BaDy2S4 (Pnma): calculated and measured properties

Density
- calculated, r2SCAN+rVV10: 5.52 g/cm³
- calculated, HSE06: 5.46 g/cm³
- expt.: 5.48 g/cm³ (CaFe2O4 type, X-ray density)
- expt.: 5.46 g/cm³ (CaFe2O4 type, pycnometry)